A Hf atom (bonded to 5 O at 1.88 to 2.15 Å; bonded to the added O; 3.4 Å into the amorphous HfO2 from the electrode's outer plane) at interstitial O (4.3 Å into the amorphous HfO2 from the electrode's outer plane) in a stack of amorphous HfO2 sandwiched between TiN(001) electrodes with 5.2 additional O atoms/nm² was studied in r²SCAN ΔSCF (remark: atoms' shifts narrowly missed their lab check; one small model of the interface; the stack has a lower, rebuilt form; includes a wider rearrangement of the stack; atoms move off their sites; the frozen core made Hf's shifts 21% too large in test molecules), where its Hf 4f BE shift vs. the same atom without the defect equals -0.66 eV.
oxygen vacancy (V_O) close to the interface between amorphous HfO2 and amorphous SiO2 (interface 1, depth 2.7 Å into a-HfO2, 3 hafnium neighbors) was studied in HSE06 (remark: one site in one model), where its net magnetic moment (spin only) in charge state +2 equals 0.00 μB and its shortest Hf–Hf internuclear distance across the vacancy with defect charge q = +2 equals 3.72 Å.
Within HSE06 on r²SCAN geometries, an O atom (neighbours Ga at 1.97 Å (which has 5 O), Zn at 1.97 Å (4 O), In at 2.06 Å (4 O), In at 2.51 Å (4 O); 2.74 Å from the defect) at an O vacancy holding one H (charge +1; as H on metal; the missing O was bonded to 3 In and 1 Zn; nearest metals Zn at 1.9 Å, In at 2.1 Å, In at 2.5 Å, In at 2.6 Å and Zn at 3.5 Å) in amorphous In-Ga-Zn-O (In:Ga:Zn = 2:1:1) (remark: such values missed their lab check; a learned potential made the glass; the sign means little, as η is near 1) is found to have a ¹⁷O quadrupole coupling constant (C_Q) of 3.71 MHz and a quadrupolar asymmetry of 0.90.
Within DLPNO-CCSD(T)/CBS//B3LYP-D4 plus ωB97M-V/SMD solvation, H2O(aq) + Zn(OH)(OSn(OH)3)(H2O)2(aq) → Sn(OH)4(aq) + Zn(OH)2(H2O)2(aq) (un-ionized molecules at 1 M in pure water, without explicit solvation) (remark: checked against only a few measurements) is found to have a Gibbs free energy change for the reaction at 25 °C of -0.9 kJ/mol.
Within r²SCAN on r²SCAN+rVV10 geometries, an unsupported (011) nanosheet comprising 8 cationic layers of orthorhombic Pca21-Hf0.5Zr0.5O2 (polar axis c, Hf and Zr in alternate planes, at -1.5% biaxial strain, with 1 × (OH⁻ added on the positive face and H⁺ added on the negative face) per 36 Å² cell) (remark: not checked against measurements; sensitive to the arrangement of H) is found to have a vacuum level on the side the polarization points toward minus that on the opposite side of 0.93 eV.
Within ωB97X-D3(BJ), gaseous TiMe3 (name: trimethyltitanium) is found to have a Ti partial atomic charge (Hirshfeld) of 0.57 e, a Hirshfeld fragment charge per coordinated methyl group of -0.19 e, an integrated spin density on the Ti atom (Hirshfeld partitioning) of 1.00 and a Hirshfeld spin population per CH3 ligand of 0.
substitutional Sn at a top-layer Ni site of the Ni-terminated δ-Ni2Si(100) surface (indexed with b < a < c) was studied in BEEF-vdW on rescaled rev-vdW-DF2 geometries (remark: the same calculation in rev-vdW-DF2 missed its lab check on pure metals; the clean slab may be magnetic), where its substitution energy (Sn taken from solid α-Sn, Ni returned to ferromagnetic solid Ni) equals -0.54 eV.
Within rev-vdW-DF2, the reaction Al(Me-amd)(CH3)* → Al(Me-amd)* + CH3* on Ru(0001) (Me-amd: N,N'-dimethylacetamidinate) (remark: this method puts whole depositions too far uphill) is found to have an energy of reaction with all species adsorbed separately of 0.06 eV.
Hf(NMe2)4 adsorbed on hydroxylated monoclinic ZrO2(-111), with 4.5 bridging OH per nm² (adsorbed as the whole molecule, 0.75 per square nanometre) was studied in r²SCAN+rVV10 (remark: a bond of the surface opens), where its E_def(surface) equals 1.29 eV, its deformation energy of the adsorbate equals 2.87 eV, its interaction energy between the deformed adsorbate and the deformed surface equals -7.13 eV and its E_ads,nl (nonlocal dispersion part of the adsorption energy) equals -1.13 eV.
Within r²SCAN-D4//ωB97X-D3(BJ), electron ionization of gaseous Fe(CO)4(PH3) with neutral loss of Fe(CO)4 to leave PH3⁺ and 2 free electrons (remark: not checked against measurements; the double hybrid and the other functionals disagree; a ground state's spin is unsure) is found to have a thermochemical threshold at 0 K of 11.21 eV.
Within rev-vdW-DF2, Co(acac)2 adsorbed on Si-terminated CoSi2(111) (acac: acetylacetonate) is found to have a longest C-O bond length in the adsorbate of 1.46 Å and a r(Co–C) within the adsorbate of 1.95 Å.
the reaction CF3CO* → CCF3* + O* on Ir(111) was studied in rev-vdW-DF2 (remark: not checked against measurements), where its energy of reaction with all species adsorbed separately equals -0.44 eV.
Within transition-state theory on HSE06-D3(BJ)//r²SCAN+rVV10, the reaction CH3* + H* → CH4(g) (recombinative desorption) at two top atoms that surface each other across a trough (Ga-CH3 and As-H) on otherwise bare GaAs(110) (A = 1.35 nm² per surface cell) (remark: r2SCAN+rVV10 missed its lab check on barriers) is found to have a log10 of the rate constant in s⁻¹ at 400 °C of 4.0, a log10 of the rate constant in s⁻¹ at 550 °C of 5.6 and a log10 of the rate constant in s⁻¹ at 700 °C of 6.7.
Within G0W0@r²SCAN + r²SCAN relaxation energies, an interstitial O atom (O_i) in CaF2 (calcium fluoride) in Fm-3m (remark: a lower state may be missing; the carriers may be the host's own; a charge may not be stable; the host's gap may be too narrow; not converged with the cell's size; not checked against measurements) is found to have a (2+/+) defect level above the top of the valence band of 1.46 eV.
Within r²SCAN+rVV10, the reaction Si-C + H2O → Si-OH + H-C of one molecule with one Si-C bond in a-SiC:H with 42 at.% H (modeled as Si40C44H60) (at one 1.9 Å bond picked for a low transition state, with the attacked Si bonded to 4 C, and the leaving C to 4 Si at angles of 86°, 121° and 122° to the bond, with the molecule beside it, before it reacts) (remark: the glass is a bond-switching model) is found to have a partial charge of the attacked silicon from Bader analysis of 2.72 e, a net Bader charge on the departing C of -2.68 e, a QTAIM charge of the molecule's O atom of -1.25 e and a transferred-H Bader charge of 0.59 e.
Within LAK on r²SCAN geometries, a Ga atom (bonded to 4 O; 3.07 Å from the defect) at interstitial H (charge -1; as H on metal; nearest metals Ga at 1.5 Å, Ga at 3.0 Å, Ga at 3.1 Å, Ga at 3.1 Å and Ga at 3.2 Å) in am-Ga2O3 (remark: such values missed their lab check; a learned potential made the glass; usually not the lowest form at this charge) is found to have a ⁷¹Ga C_Q of 12.1 MHz.
Within PBEsol + Boltzmann transport with electron-phonon scattering, WC-type tantalum mononitride (remark: the same calculation in r2SCAN missed its lab check; its Fermi surface is small, so slight doping could change this greatly) is found to have a ρa(295 K), phonon-limited of 23.3 uOhm cm, a c-axis phonon-limited resistivity at 295 K of 33.3 uOhm cm, a phonon-limited ρ (295 K, from direction-averaged σ) of 25.9 uOhm cm and a λ_mfp at 295 K, from ρλ/ρe-ph of 71.1 nm.
Hf-substituted perovskite SrTiO3 (5 Hf on Ti sites per 8 formula units) (single stress-free SQS cell, P1, axes apc ≤ bpc ≤ cpc) was studied in LDA (remark: not checked against measurements; omits the quantum motion that keeps real SrTiO3 non-polar; includes local shifts around the defects), where its mean Ti polar displacement along the a axis equals 0.071 Å, its site-averaged Ti polar displacement δb equals 0.067 Å and its polar displacement parallel to c averaged over titanium sites equals 0.003 Å.
Within r²SCAN+rVV10, atomic N adsorbed on bare α-quartz SiO2(0001), closed by siloxane bridges (coverage of 0.70 × 10¹⁴ cm⁻²) (remark: not checked against measurements; at best metastable, as a reacted form is lower in r2SCAN+rVV10) is found to have an energy of adsorption, negative when adsorption is favorable of -0.07 eV and an E(adsorbate/surface) − E(surface) − ½E(N2) of 4.73 eV.
H on Se's site in alpha-GeSe in Pnma was studied in DD-RSH-CAM (remark: this method missed its lab check), where its highest stable charge q equals 1 e and its lowest charge state that is stable equals -1 e.
the gas-phase dissociative electron attachment e⁻ + CH3C≡CH → CH3CC⁻ + H (parent molecule: propyne) was studied in ωB97M-V//ωB97X-D3(BJ) (remark: not checked against measurements), where its thermochemical threshold at 0 K equals 2.93 eV.
Within PBE0-D3(BJ)/SMD//B3LYP-D4 with no outer waters, the aqueous conversion of [Cu(CH5N)(H2O)3]⁺ (roughly seesaw, singlet, ligand bound by 1 amine N) to [Cu(CH5N)(H2O)]⁺ (linear, singlet, ligand bound by 1 amine N) (balanced by liquid water; ligand, in any protonation state: methylamine) (remark: not checked against measurements) is found to have a Gibbs energy change under standard-state conditions at 25 °C of -15.2 kJ/mol.
Within HSE06 on r²SCAN geometries, a Zn atom (bonded to 5 O; to 6 O without the defect; 2.62 Å from the defect) at an O vacancy (charge 0; the missing O was bonded to 1 In, 1 Ga and 2 Zn; nearest metals Ga at 1.7 Å, In at 1.9 Å, Zn at 2.0 Å, Zn at 2.6 Å and Ga at 2.8 Å) in amorphous In-Ga-Zn-O (In:Ga:Zn = 2:1:3) (remark: such values missed their lab check; a learned potential made the glass; it may ionize in a larger cell) is found to have a ⁶⁷Zn quadrupolar coupling constant C_Q of 20.3 MHz.
the gas-phase addition reaction of MoO2F2 with CH4 giving Mo(CH3O)(OH)F2 was studied in ωB97X-D3(BJ), where its Hirshfeld atomic charge on molybdenum in reactant 1 equals 1.10 e, its reacting H-C bond distance in reactant 2 equals 1.10 Å and its Mayer bond index for the H-C bond that reacts in the second reactant equals 1.00.